Computed values

compound	method	adatom–Co bond length (shortest) at the lowest-barrier diffusion transition state [angstrom]	height above the topmost atom of the clean surface at the saddle point of the lowest-barrier hop [angstrom]	Bader charge at the transition state for the most favourable hop [e]	magnitude of the adatom's Hirshfeld spin moment at the transition state of the lowest-barrier hop [Bohr magnetons]
one Ru atom adsorbed on the Co(0001) slab with an applied equibiaxial tensile strain of 1.5%	RPBE	2.32	1.80	-0.14	2.08